Crystal; Space group; System; Functional; Formation energy E_f of the most favorable swap defect between two different elements [eV]
OsGe; P213, cubic; elements: metals; r²SCAN; 1.77
LaFe3Pt2; P6/mmm, hexagonal; elements: metals; r²SCAN; 0.56
LaSi; Cmcm; elements: metals; r²SCAN; 5.11
Sr2PtO4; I41/acd, tetragonal; elements: metals; r²SCAN; 4.90